Calculated properties

uncovered (111) face of copper, O atom (bonded to S) of intact adsorbed MeSO3H, 1.14 nm⁻² coverage
functional: r2SCAN ΔSCF on r2SCAN+rVV10 geometries
remark: not checked against measurements
core-level O 1s binding-energy shift (relative to O bonded to S in gaseous MeSO3H, after adding the adsorbate-free surface's work function): -1.36 eV
initial-state part of the O 1s shift (relative to O bonded to S in gaseous MeSO3H, after adding the adsorbate-free surface's work function): 0.49 eV
final-state (screening) part of the O 1s shift (relative to O bonded to S in gaseous MeSO3H, after adding the adsorbate-free surface's work function): -1.85 eV

pristine monoclinic HfO₂(1̄11), O atom (bonded to Mo, and to Hf of the surface) of intact adsorbed MoO2Cl2, 0.76 nm⁻² coverage
functional: HSE06 ΔSCF on r2SCAN+rVV10 geometries
remark: not checked against measurements
chemical shift ΔEb of the oxygen 1s binding energy relative to oxygen bonded to molybdenum in MoO₂Cl₂ vapour: -2.37 eV

low quartz (silicon(IV) oxide), Mg_Si–Mg_Si center, charge -2, atom: O with 1 O at 1.50 Å and 2 Mg at 1.99 to 2.03 Å, 1.7 Å from the defect
functional: HSE06 ΔSCF on r2SCAN geometries
remark: such values missed their lab check
ΔEB(O 1s) relative to the perfect crystal: -1.59 eV

melt-quenched amorphous InGaZnO₄ (quench rate 270 K/ps), O atom (of a hydroxyl; neighbours In at 2.22 Å (which has 6 O), In at 2.24 Å (3 O), Zn at 2.24 Å (5 O); H at 0.967 Å; 0.97 Å from the defect) at interstitial H (charge -1; as a hydroxyl; nearest metals Zn at 2.5 Å, In at 2.5 Å, In at 2.7 Å, Zn at 2.7 Å and Zn at 2.8 Å)
functional: LAK ΔSCF on r2SCAN geometries
remark: a learned potential made the glass; the structure isn't a minimum in HSE06; it may ionize in a larger cell; metals trap two of the electrons, and in HSE06 such forms are almost never as stable as charge +1; includes a lasting rearrangement of the glass; without the cell's charged background, about 0.2 eV higher per unit of positive charge
EB(O 1s) − ⟨EB(O 1s, defect-free film)⟩: 1.16 eV

HfO₂ with an interfacial layer of SiO₂ on Si₀.₇₅Ge₀.₂₅(001) strained to match silicon, O atom (bonded to 2 Si at 1.60 to 1.68 Å with an angle of 147°; 2.6 Å from the defect's centre; at the Si0.75Ge0.25/SiO2 interface at the channel's upper face) at interstitial H (charge +1; 0.9 Å into the Si0.75Ge0.25 from the Si0.75Ge0.25/SiO2 interface at the channel's upper face) in a stack
functional: HSE06 ΔSCF
remark: atoms' shifts narrowly missed their lab check; one small model of the interface; the alloy is an ordered stand-in
O 1s core-level shift relative to the same atom in the defect-free structure: 0.97 eV

hafnium zirconate in Pc, Oᵢ–Hᵢ center, polar orthorhombic phase, Hf and Zr in alternate (001) planes, charge -3, atom: O with 3 Zr at 2.06 to 2.83 Å, 1 Hf at 2.08 Å and 5 O at 2.31 to 2.61 Å, part of the defect
functional: HSE06 ΔSCF on r2SCAN geometries
remark: such values missed their lab check
O 1s binding energy minus its site-averaged value in the defect-free lattice: -1.18 eV

amorphous In-Ga-Zn oxide (In:Ga:Zn = 1:1:2), O atom (neighbours Zn at 1.95 Å (which has 4 O), In at 2.18 Å (6 O), In at 2.20 Å (4 O), In at 2.23 Å (5 O); 2.85 Å from the defect) at an O vacancy holding two H (charge 0; as two H on metals; the missing O was bonded to 2 In and 2 Zn; nearest metals Zn at 1.8 Å, In at 2.2 Å, In at 2.4 Å, Zn at 3.0 Å and Ga at 3.4 Å)
functional: r2SCAN ΔSCF
remark: not checked against measurements; a learned potential made the glass
EB(O 1s) − ⟨EB(O 1s, defect-free film)⟩: 0.31 eV

amorphous gallium zinc oxide with an atomic Ga:Zn ratio of 1:2, O atom (neighbours Ga at 1.86 Å (which has 4 O), Ga at 1.88 Å (4 O), Zn at 2.02 Å (4 O); 3.78 Å from the defect) at an O vacancy (charge 0; the missing O was bonded to 1 Ga and 2 Zn; nearest metals Zn at 1.4 Å, Ga at 1.5 Å, Zn at 2.2 Å, Ga at 3.2 Å and Ga at 3.5 Å)
functional: r2SCAN ΔSCF
remark: not checked against measurements; a learned potential made the glass
EB(O 1s) − ⟨EB(O 1s, defect-free film)⟩: 0.51 eV

hydroxylated α-Al₂O₃(0001) termination with 15.3 μ-OH/nm², O atom (in a molecule with no bond to the surface; bonded to H and C; donating an H bond to O) of intact adsorbed HCOOH, 0.73 nm⁻² coverage
functional: HSE06 ΔSCF on r2SCAN+rVV10 geometries
remark: not checked against measurements
change in oxygen 1s binding energy from that of oxygen bonded to hydrogen and carbon in HCOOH vapor: -2.99 eV

amorphous In-Ga-Zn oxide (In:Ga:Zn = 2:1:3), O atom (of a hydroxyl; neighbours Zn at 1.98 Å (which has 4 O), In at 2.17 Å (4 O), In at 2.21 Å (6 O); H at 1.012 Å; 1.01 Å from the defect) at interstitial H (charge -1; as a hydroxyl; nearest metals Zn at 2.4 Å, Ga at 2.5 Å, In at 2.7 Å, In at 2.7 Å and In at 2.7 Å)
functional: LAK ΔSCF on r2SCAN geometries
remark: a learned potential made the glass; metals trap two of the electrons, and in HSE06 such forms are almost never as stable as charge +1; includes a lasting rearrangement of the glass; without the cell's charged background, about 0.2 eV higher per unit of positive charge
EB(O 1s) − ⟨EB(O 1s, defect-free film)⟩: 0.89 eV

clean (001) face of TiSi₂ in the C54 structure, O atom (bonded to Si and Ti of the surface) of adsorbed atomic O, 0.64 nm⁻² coverage
functional: PBEsol ΔSCF on r2SCAN+rVV10 geometries
remark: not checked against measurements; the thin slab distorts; the surface is metastable, as it has a lower form
O 1s BE shift from O with 2 bonded H neighbors in H₂O vapor (WF of the adsorbate-free surface added): -5.98 eV

TiN(001)/a-HfO₂/TiN(001) stack, O atom (bonded to 1 Al at 1.84 Å and 2 Hf at 2.01 to 2.15 Å; bonded to the added Al; 4.4 Å into the amorphous HfO2 from the electrode's outer plane) at Al on N's site (2.6 Å into the amorphous HfO2 from the electrode's outer plane) in a stack
functional: PBEsol ΔSCF on r2SCAN geometries
remark: atoms' shifts narrowly missed their lab check; one small model of the interface; the stack has a lower, rebuilt form; includes a wider rearrangement of the stack; atoms move off their sites
O 1s core-level shift relative to the same atom in the defect-free structure: 1.19 eV
O 1s core-level shift in the initial-state approximation, with respect to the same atom in the absence of the defect: 0.98 eV
contribution of final-state screening to the oxygen 1s XPS shift compared with the same atom without the defect: 0.21 eV